First-principles data

InAl3P4 (space group P-43m), Na on Al's site, an ordered alloy / HSE / shortest Na–Al bond length, q = +4 2.59 Å / Na dopant offset from the lattice site at q = +4 2.51 Å / shortest Na–P bond length, q = +1 2.73 Å / Na dopant offset from the lattice site at q = +1 0.22 Å / shortest Na–P bond length, q = 0 2.65 Å / Na dopant offset from the lattice site at q = 0 0.21 Å
polar Pca2₁ Hf0.25Zr0.75O2 containing Y on 6.25% of cation sites together with compensating O-site vacancies on 1.56% of O sites, stress-free, one quasi-random Zr23Hf7Y2O63 cell, uniform polarization reversal through the tetragonal structure / r2SCAN+rVV10 / average displacement of the anions with respect to the cations 0.532 Å / path-averaged Z* per anion -1.97 e
H/Ge(100)-(2×1) with H-Ge-Ge-H dimers, etch step (*Ge)2(*GeH)GeBr + H2O(g) → (*Ge)2GeBr(OH) + *GeH2 (H2O breaking the Ge-Ge dimer bond), 1.28 nm² cell / HSE06-D3(BJ)//r2SCAN+rVV10 (remark: not checked against measurements) / ΔE_ads prior to reaction (< 0 when bound) -0.26 eV / reaction energy ΔEr (product relative to isolated reactants) 0.08 eV
amorphous oxide of In and Ga in the atomic ratio 1:5, O atom (bonded to 3 Ga at 1.86 to 1.89 Å), defect-free, quenched sample 3 / HSE06 on r2SCAN geometries (remark: such values missed their lab check; a learned potential made the glass) / ¹⁷O quadrupolar coupling constant C_Q 5.50 MHz
Ni2Si (space group Pnma), vacancy-mediated Sc diffusion, on Ni's site, paired with a vacancy of Ni, axes b < a < c / r²SCAN (remark: this method missed its lab check) / diffusion activation energy at constant vacancy concentration 1.56 eV
α-quartz SiO2, B replacing Si adjacent to P replacing Si (B_Si–P_Si), net spin 1 μB at charge +1 and 0 μB at charge 0, in a metastable form at charge 0 / HSE / trap level Et − Ev (+/0) 0.79 eV / trap depth Ec − Et (+/0) 7.04 eV
clean c-TaN(100) with a distorted structure, N atom (bonded to 2 C and Hf, and to Ta of the surface; N-C 1.47 Å, N-Hf 2.12 Å, N-surface Ta 2.35 Å) of intact adsorbed Hf(NMe2)4, coverage 0.65 per nm² / r2SCAN ΔSCF on r2SCAN+rVV10 geometries (remark: its lab check passed, but had no case like this; the thin slab distorts; the surface is metastable, as it has a lower form; the slab is probably too thin, so it may be 0.4 eV off) / N 1s BE shift from the substrate line (initial-state part only) 0.28 eV
gas-phase conversion of IrCl3 to Ir(SiHCl2)Cl2 via silylation by SiH2Cl2 with release of HCl / transition-state theory with Eckart tunneling on ωB97M-V//ωB97X-D3(BJ) (remark: not checked against measurements; overstated, as the saddle lies below the reactants; strong spin-orbit coupling is left out) / log10 rate constant (cm3 molecule-1 s-1, 100 °C, high-P limit) -9.6 / log10 rate constant (cm3 molecule-1 s-1, 200 °C, high-P limit) -9.9 / log10 rate constant (cm3 molecule-1 s-1, 300 °C, high-P limit) -10.5 / log10 rate constant (cm3 molecule-1 s-1, 400 °C, high-P limit) -11.0
amorphous oxide of Ga and Zn in the atomic ratio 2:1, O atom (bonded to 2 Ga and 1 Zn at 1.80 to 2.07 Å), defect-free, quenched sample 4 / r²SCAN (remark: such values missed their lab check; a learned potential made the glass) / ¹⁷O quadrupolar coupling constant C_Q 4.24 MHz / asymmetry ηQ of the quadrupole coupling tensor 0.53
rhombohedral BaTiO3 (space group R3m), Ir replacing Ti (Ir_Ti) / r2SCAN with HSE06 band edges / lower limit of the stable charge states -1 e
the aqueous cleavage of the Si-N bond of SiF3-N(CH3)SiH3 (a cluster model of SiCN) by acid hydrolysis with H3O⁺, 3 further explicit waters, etchant at 1 mol/L, an alternative to the lowest path found, associative path / ωB97M-V/C-PCM//B3LYP-D4 (remark: this method missed its lab check; rough, as a constrained structure stands in for a saddle; ωB97M-V's Si-N barriers are far below those from measured etch rates) / overall free-energy barrier ΔG‡ (25 °C, largest climb from the reactants or any earlier minimum) 75.5 kJ mol⁻¹
excess Nb atom in non-crystalline Ni55W45, relaxed from the largest voids, mean over sites / PBEsol on r2SCAN geometries (remark: the same calculation in r2SCAN missed its lab check; a learned potential made the glass; other atoms move most in some hops; single hops understate the barrier to diffusion) / lowest barrier for a single hop 2.76 eV
Hf2Si2O5N2 glass, reaction Si-O + HCl → Si-Cl + H-O of one molecule with one Si-O bond, at one 1.6 Å bond picked for a low transition state and for a low product, with the attacked Si bonded to 3 O and 1 N, and the leaving O to 1 Si and 1 Hf at an angle of 137° to the bond / r2SCAN+rVV10 (remark: barely checked against measurements; a learned potential made the glass; probably about 0.2 eV too low, to judge by coupled cluster on molecules; the search is unsure in glasses with a metal; the attacked bond doesn't fully break; a higher saddle may lie on the way) / ΔE‡ (relative to the separated gas molecule and glass) 0.52 eV
N3≡Ga• dangling bond near the SiO2/GaN polar-face interfaces, 0.7 Å into the GaN from interface 1, the Ga face, (0001), of GaN against SiO2, total charge 0, reaction: Ga-Cl + H2O → Ga-OH + HCl / HISS (remark: one path at one site in one model; not checked against measurements) / E_rel of the initial state (ref. charge-neutral passivated site alone and free H2O) -1.05 eV / ΔETS relative to a lone neutral passivated DB and H2O gas 0.97 eV / ΔE of the final state (reference: passivated site alone at q = 0 and free H2O) 0.64 eV
a-SiO2/a-InGaZnO4 stack, Zn atom (bonded to 4 O at 1.92 to 2.07 Å; 2.4 Å from the defect's centre; 6.1 Å into the amorphous InGaZnO4 from the other interface) at an O vacancy with added H (charge +3; 6.3 Å into the amorphous InGaZnO4 from the interface) in a stack / PBEsol ΔSCF on HSE06 geometries (remark: atoms' shifts narrowly missed their lab check; one small model of the interface; includes a wider rearrangement of the stack; an unsure alignment; atoms move off their sites; the passivant doesn't stay bonded at the defect) / defect-induced shift in the Zn 2p binding energy of the same atom 0.98 eV / ΔEB^initial(Zn 2p) vs. the same atom without the defect 1.09 eV / final-state contribution to the Zn 2p core-level shift relative to the same atom without the defect -0.11 eV
Al2SiO5 on GaN(0001), added F atom (bonded to 1 Ga at 1.84 Å and 1 Al at 2.10 Å with an angle of 149°; 0.7 Å into the amorphous Al2SiO5 from the interface at the Ga face (0001) of GaN) at a Ga dangling bond (backed by three N) with added F (charge 0; 0.2 Å into the GaN from the interface at the Ga face (0001) of GaN) in a stack / HSE06 ΔSCF (remark: atoms' shifts narrowly missed their lab check; one small model of the interface) / F 1s core-level energy below the GaN valence band maximum, with one-point calibration to experiment 682.58 eV
amorphous oxide of Ga and Zn in the atomic ratio 1:1, Zn atom (bonded to 4 O; 2.61 Å from the defect) at an O vacancy holding two H (charge +2; as one H on metal and a hydroxyl; the missing O was bonded to 2 Ga and 1 Zn; nearest metals Ga at 1.8 Å, Zn at 2.2 Å, Ga at 2.9 Å, Zn at 3.1 Å and Ga at 3.2 Å) / r²SCAN (remark: such values missed their lab check; a learned potential made the glass) / ⁶⁷Zn C_Q 27.9 MHz / asymmetry ηQ of the quadrupole coupling tensor 0.76
tetragonal P42/nmc HfO2 with Sc and V substituting 9.38% and 9.38% of the cations, respectively, stress-free, one quasi-random Hf26Sc3V3O64 cell / DFT-LDA (remark: the same calculation in r2SCAN+rVV10 missed its lab check; the tetragonal cell is distorted, and is tetragonal only on average) / energy relative to the polar orthorhombic Pca2_1 phase -0.8 meV per formula unit
Ru(acac)3 adsorbed on Al-terminated RuAl(100) precovered with 14.9 Al per nm², 1.61 nm² cell, acac: acetylacetonate / RPBE//rev-vdW-DF2 (remark: the same calculation in rev-vdW-DF2 missed its lab check on clean surfaces; the layer is metastable) / adsorption energy ΔE_ads (exothermic negative) -0.79 eV
hydroxylated α-Al2O3(0001), with 15.3 bridging OH per nm², band of the skeletal bend at CH bonded to two C and Ru (mixed with the antisymmetric Ru-C stretch of CH bonded to two C and Ru; 2 modes per cell) at the reacting site after the step O-H* + RuCp2 → O-Ru(C5H5)* + CpH, 1.4 nm² cell / r2SCAN+rVV10 (remark: not checked against measurements; the product may have lower forms) / out-of-plane IR intensity per cell 7.7 km/mol
amorphous In-Zn oxide (In:Zn = 1:5), O atom (bonded to 4 Zn; 3.21 Å from the defect) at interstitial H (charge +1; as a hydroxyl; nearest metals Zn at 2.2 Å, Zn at 2.3 Å, Zn at 2.4 Å, Zn at 2.5 Å and Zn at 2.6 Å) / HSE06 on r2SCAN geometries (remark: such values missed their lab check; a learned potential made the glass) / ¹⁷O quadrupolar coupling constant C_Q 4.04 MHz
YPt2Si2 (space group I4/mmm) / HSE (remark: not checked against measurements; the lattice has imaginary phonons at 295 K in one or more functionals) / areal ballistic conductance for transport normal to the (001) plane 0.744 ×10¹⁵ S/m² / areal ballistic conductance for transport normal to the (100) plane 0.609 ×10¹⁵ S/m² / areal ballistic conductance for transport normal to the (110) plane 0.587 ×10¹⁵ S/m² / areal ballistic conductance for transport normal to the (101) plane 0.645 ×10¹⁵ S/m² / areal ballistic conductance for transport normal to the (111) plane 0.611 ×10¹⁵ S/m² / average Sharvin conductance per unit area over all plane orientations 0.665 ×10¹⁵ S/m²
MgO (space group Fm-3m), F on O's site next to Sc on Mg's site, charge 0, spin 1, about Cs symmetry, nucleus: F with 3 Mg at 1.95 to 1.98 Å and 1 Sc at 2.34 Å, part of the defect, 2.34 Å from the atom with the most spin / DD-PBE0 on HSE06 geometries (remark: the ground state is unsure) / ¹⁹F isotropic hfc constant 712 MHz / ¹⁹F dipolar hyperfine coupling T (A∥ = A_iso + 2T) 33.5 MHz / net unpaired spin inside the atomic Voronoi polyhedron 0.170 electrons
gaseous SiF2I2, name: difluorodiiodosilane / G0W0@ωB97X-D3(BJ)//ωB97X-D3(BJ) (remark: not checked against measurements) / binding energy of occupied level 12, counted from the highest, with levels of like energy grouped 21.8 eV / binding energy of occupied level 13, counted from the highest, with levels of like energy grouped 22.6 eV / binding energy of occupied level 14, counted from the highest, with levels of like energy grouped 38.0 eV
PbZr0.5Ti0.5O3(001) thin-film capacitor (polar tetragonal P4mm phase) with Ni-terminated NiAl(001) electrodes at zero bias (short circuit), 17 cation planes thick, ending in PbO, ordered alloy, CsCl-type NiAl strained to fit the film, abrupt single-domain model, at the interface that the polarization points toward / r2SCAN+rVV10 (remark: not checked against measurements) / surface density of contacts between the film's O and the electrode's Ni 3.1 per nm² / smallest interatomic separation between film-side O and electrode-side Ni 2.14 Å / interatomic distance averaged over O(film)···Ni(electrode) contacts 2.14 Å / surface density of contacts between the film's Pb and the electrode's Ni 6.3 per nm² / smallest interatomic separation between film-side Pb and electrode-side Ni 2.43 Å / interatomic distance averaged over Pb(film)···Ni(electrode) contacts 2.43 Å
bare In0.5Ga0.5As(110) surface, surface As atom (bonded to Ga and As, and to Cl of the adsorbate; 0.1 Å above the adsorbate-free surface's top heavy atom) beside reacted ClF3 (split into Cl (on As and In), F (on Ga), F (on In) and F (on Ga and In)), coverage 0.69 per nm² / HSE06 ΔSCF on r2SCAN+rVV10 geometries (remark: its lab check passed, but had no case like this; the alloy is an ordered stand-in; its calibration, in a metal, may not carry over; other products may be lower; less sure, as electrons probably drifted into a level that the hole pulls down) / As 3d5/2 core ionization energy (relative to the vacuum level of the surface with no adsorbate, calibrated using one experimental peak) 47.10 eV
2-atom antimony cluster on the (100) surface of copper, lowest form found, unreacted with the surface / RPBE (remark: the same calculation in r2SCAN+rVV10 missed its lab check) / −E_form per atom of the adsorbed cluster, relative to isolated adatoms (positive = stable) 0.07 eV / energy to remove one atom from the cluster as an isolated adatom 0.15 eV / Eb = (E_slab + n E_atom − E_cluster/slab)/n 3.09 eV
CHOH adsorbed on Ir(211) precovered with 1.6 (EtCp) per nm², 1.82 nm² cell / RPBE//rev-vdW-DF2 (remark: the same calculation in rev-vdW-DF2 missed its lab check on clean surfaces) / E_form (ref. CH4(g), H2O(g), H2(g)) 1.13 eV
a-In–Ga–Zn–O with cation ratio In:Ga:Zn = 1:2:1, metal atom (of those within 4 Å) whose 1s level changes most at interstitial H (charge +1) / LAK on r2SCAN geometries (remark: such values missed their lab check, which had only other elements; a learned potential made the glass; some sites include a lasting rearrangement of the glass) / mean magnitude of the ¹¹⁵In quadrupolar coupling constant C_Q over 10 sites where that atom is In 237 MHz / minimum magnitude of the ¹¹⁵In quadrupolar coupling constant C_Q over 10 In sites 147 MHz / maximum magnitude of the ¹¹⁵In quadrupolar coupling constant C_Q over 10 In sites 401 MHz / 1σ scatter of absolute ¹¹⁵In C_Q values over 10 sites occupied by In 74 MHz / absolute value of C_Q(¹¹⁵In), averaged over the 4 sites with 5-fold oxygen coordination 249 MHz / absolute value of C_Q(¹¹⁵In), averaged over the 5 sites with 6-fold oxygen coordination 238 MHz
MoSi2 (space group I4/mmm), diffusion of interstitial H, no tunneling, direction unspecified / r2SCAN + harmonic transition-state theory (remark: not checked against measurements) / DD/DH at 100 °C 0.90 / DD/DH at 400 °C 0.80 / DD/DH at 800 °C 0.75
amorphous oxide of Ga and Zn in the atomic ratio 1:5, O atom (bonded to 1 Ga and 3 Zn; 2.84 Å from the defect) at an O vacancy (charge 0; the missing O was bonded to 1 Ga and 2 Zn; nearest metals Ga at 1.5 Å, Zn at 1.5 Å, Zn at 1.8 Å, Ga at 3.1 Å and Zn at 3.2 Å) / HSE06 on r2SCAN geometries (remark: such values missed their lab check; a learned potential made the glass) / ¹⁷O quadrupolar coupling constant C_Q -3.43 MHz
HfSiO4 (space group I4_1/amd), diffusion of interstitial Ru, path: the lowest for long-range travel along one line, charge +1 / HSE (remark: a change of spin could lower the barrier; the supercell may bias an open shell's anisotropy; not checked against measurements) / lowest eigenvalue of the saddle-point elastic dipole tensor relative to the orientation-averaged ground state (positive for lattice expansion) -1.9 eV / middle eigenvalue of ΔP = P_saddle − ⟨P_ground state⟩, with ⟨ ⟩ the average over orientations (positive for lattice expansion) 4.0 eV / ΔP_max, largest principal elastic dipole of the transition state after subtracting the orientation-averaged ground-state dipole (positive for dilatation of the crystal) 5.0 eV